First-principles data

At the AM05 level, Ga3InSe4Te4 [P1] shows a theoretical energy band gap of 0.68 eV.
At the GGA-PBEsol level, the (100) surface of Ag2Te2Se [C2/m] (3.5 Å film) shows a theoretical energy band gap of 0.00 eV.
At the r²SCAN+rVV10+SOC level, Pb5S4Te [Immm] shows a theoretical energy band gap of 0.00 eV.
According to HSE, a (1 0 0) slab of AuRbS2 [Cmcm] (14.2 Å slab) has a theoretical energy band gap of 1.51 eV.